Task: estimate the r²SCAN result for Fe2NiPt [I4/mmm].
Answer: shear modulus 76.4 GPa, Young's modulus 203 GPa, Poisson ratio 0.33, density 12 g/cm³, hydrostatic bulk modulus 200 GPa and universal anisotropy index 1.5

Task: estimate the r²SCAN result for LiSrBS3 [Pnma].
Answer: electron effective mass 1.10 m_e